LiNCO in R3m
functional: optB88-vdW
remark: without LO-TO splitting
highest optical phonon frequency at Γ: 2200 cm-1

Ti3Pd5 in P4/mmm, at 5 GPa
functional: MEAM (force field)
V/N: 15 Å3/atom

iron antimonate (FeSbO4) in I41md, tetragonal, +2.4% biaxial (001) strain at constant perpendicular cell length
functional: DFT (PBEsol)
maximum local spin moment: 3.734 Bohr magnetons
elastic strain energy: 14.03 meV atom⁻¹
average in-plane stress (tensile positive): 7.971 GPa

SrCd6Zn4 in P-6m2
functional: HSE06 hybrid DFT
calculated bandgap: 0.0 eV

Ti2CoRuGe2 (titanium cobalt ruthenium germanide) in Pmc21, orthorhombic
functional: HSE06 hybrid DFT
DOS within ~0.4 eV of E_F: 0.401 states/eV per atom

TiNb2CoCu6 in P4mm
functional: SCAN
DOS within ~0.2 eV of E_F: 0.741 states/eV per atom

zinc gallium selenide (ZnGa2Se4) in R3m, rhombohedral
functional: r2SCAN+D3(BJ)
density: 5.362 g/cm3
mean nearest-neighbour (NN) spacing: 2.433 angstrom
lattice parameter a: 3.849 angstrom
c: 37.70 angstrom
d_avg (Ga site to first-shell neighbours): 2.542 angstrom
measured: ZnGa2Se4 (defect chalcopyrite, I-4): density 5.21 g/cm³ (structure uncertain)

Cd4HgZnTe6 (cadmium mercury zinc telluride) in P3m1, trigonal, under uniaxial strain of +3% in the [0001] direction
functional: r2SCAN meta-GGA
elastic strain energy: 5.550 meV atom⁻¹
longitudinal stress in uniaxial tension (+) or compression (−): 1.825 GPa

CBrN in P4/nmm, tetragonal
functional: DFT-LDA
ΔE_f: 0.4 eV per atom
measured: CBrN (Pmmn): formation enthalpy 0.4854 eV/atom (298 K)

Ge2Si11C in Imm2, +1.6% biaxial strain in the (100) plane
functional: GFN1-xTB (tight binding)
calculated minimum vertical band gap: 0.172 eV

Fe-Pt-Ni compound Fe3Pt2Ni3 in P-4m2, tetragonal
functional: EAM (force field)
remark: without LO-TO splitting
highest optical phonon frequency at Γ: 281 cm-1

Cr-Co compound CrCo7 in P-6m2, hexagonal
functional: DFT-LDA
remark: doubtful
lowest zone-center optical phonon frequency (negative if imaginary): 129.3 cm-1

ordered Hf0.8Zr0.2S1.2Se0.8 in P3m1, trigonal, at p = 2 GPa
functional: HSE06+D3
V/N: 22 Å3/atom

K2VCl3F in Immm, orthorhombic, ferromagnetic (001) planes stacked antiferromagnetically
functional: HSE12s
calculated bandgap: 4.2 eV

InAl2Sb3 (indium aluminum antimonide) in Imm2, orthorhombic, sheared by +2.25% between the [010] and [100] axes
functional: DFT (PBEsol)
electron effective mass: 0.05 m0

Pd-Cu-Sn compound Pd2CuSn in P4/mmm, tetragonal
functional: rev-vdW-DF2
elastic Debye temperature θ_D: 275.3 K